- 2H-WS2 (P6_3/mmc), Ga on the W site, biaxial ε_∥ = +4.5% on (0001), doping level 1/8: optB88-vdW (remark: doubtful: it includes the strain energy of another functional's geometry) substitution energy 3.90 eV
- Ge6Si (P1), Ga on the Ge site (site 1 of 12), 1 out of 24: PBEsol (remark: doubtful) substitution energy 0.24 eV
- stannite-type Cu2ZnGeSe4, Mn on the Cu site, 1 out of 8: PET-OMat-S (machine-learned potential) substitution energy 0.06 eV
- Mg2Cd4S5Se (P3m1), Au substituting for Mg (next to 1 S and 3 Se), 1 in 6: r²SCAN+rVV10 (remark: doubtful: it includes the strain energy of another functional's geometry) substitution energy 4.24 eV
- MgAl2O4 (magnesium aluminum oxide) (Imma), Si on the Al site (6-fold site), 1 out of 8: MACE-MPA-0 (machine-learned potential) substitution energy 2.91 eV
- Ge2Sn (P3m1), P substituting for Sn (site 2 of 2), 1 in 8: PBE substitution energy 0.36 eV
- ordered Ta0.5Nb0.5SeTe (P-6m2), vanadium on the Nb site, 1 out of 4: SevenNet-0 (machine-learned potential) (remark: doubtful: it includes the strain energy of another functional's geometry) substitution energy 0.95 eV
- ordered Ge0.5Si0.5O2 (C2), Cl on the O site (site 5 of 5), 1 out of 24: LDA (remark: doubtful: it includes the strain energy of another functional's geometry) substitution energy 5.21 eV
- Zn2PBr (R3m), As substituting for P, under +1% of biaxial strain in the (0001) plane (on the ordered crystal's own axes), 1 in 7: vdW-DF (remark: doubtful: it includes the strain energy of another functional's geometry) substitution energy 0.43 eV
- RuAl (R-3m), Ga substituting for Al, under -1.5% of biaxial strain in the (111) plane, 1 in 16: PBEsol substitution energy 0.60 eV
- BaSrNBr (R3m), C on the N site, 1 out of 7: PW91 (remark: doubtful: it includes the strain energy of another functional's geometry) substitution energy 3.76 eV
- GeSb2Te4 (R-3m), Ga on the Ge site, 1 out of 4: r2SCAN substitution energy -0.46 eV
- layered hexagonal AlN, Mg on the Al site, 1 out of 16: PBEsol substitution energy 2.52 eV
- Li4GeO4 (Cmcm), vanadium on the Ge site, 1 out of 4: PBEsol substitution energy -1.20 eV
- TaAlB4 (Pmmm), Pb substituting for Al, 1 in 4: LDA (remark: doubtful: it includes the strain energy of another functional's geometry) substitution energy 5.75 eV
- TiSSe (P-6m2), Br on the Se site, 1 out of 8: SevenNet-l3i5 (machine-learned potential) (remark: doubtful: it includes the strain energy of another functional's geometry) substitution energy -0.39 eV
- willemite-II Si3N4, Ge on the Si site, 1 out of 12: rSCAN (remark: doubtful: it includes the strain energy of another functional's geometry) substitution energy 2.62 eV
- NbW3Se8 (P-6m2), As substituting for Se (site 2 of 4), 1 in 24: PET-OMat-S (machine-learned potential) (remark: doubtful: it includes the strain energy of another functional's geometry) substitution energy 1.16 eV
- NbMo3Se8 (niobium molybdenum selenide) (Imm2), Bi on the Mo site (site 2 of 2), 1 out of 6: r²SCAN+rVV10 (remark: doubtful: it includes the strain energy of another functional's geometry) substitution energy 4.20 eV
- Lu-Co-Al compound Lu2CoAl8 (Cmmm), Ti on the Lu site, 1 out of 6: PBE (remark: doubtful: it includes the strain energy of another functional's geometry) substitution energy 0.27 eV
- Al6PAs5 (Pm), Zn on the Al site (site 5 of 6), 1 out of 12: PBE+D3(BJ) (remark: doubtful: it includes the strain energy of another functional's geometry) substitution energy 1.32 eV
- TaSbO5 (Pm), V substituting for Sb, 1 in 4: PBE (remark: doubtful) substitution energy -3.27 eV
- alpha-Ti (P63/mmc), Zr substituting for Ti, 1 in 36: optB88-vdW (remark: doubtful: it includes the strain energy of another functional's geometry) substitution energy 0.24 eV
- Li2Si (lithium silicide) (R-3m), In on the Si site, 1 out of 8: r²SCAN+D3(BJ) (remark: doubtful: it includes the strain energy of another functional's geometry) substitution energy 0.32 eV